Calculated properties

compound, symmetry, theory, result, experiment
2H-SnS2, P-3m1, r2SCAN+D4, crystallographic density Dx 4.35 g/cm3; energy relative to competing phases -83 meV/atom, density 4.5 g/cm³ (hexagonal)
CsAl7Sb4As2Te2, I-4m2, r2SCAN+rVV10, crystallographic density Dx 4.32 g/cm3; energy relative to competing phases 37 meV/atom; atomisation energy per atom 3.56 eV atom⁻¹, -
LiSc3Pd2, Fd-3m, DFT (r2SCAN), crystallographic density Dx 5.37 g/cm3; energy relative to competing phases 50 meV/atom; atomisation energy per atom 4.22 eV atom⁻¹; DOS at the Fermi level 0.68 per eV per atom, -
AcZrO2N, Pnma, DFT (PBEsol), crystallographic density Dx 8.42 g/cm3, -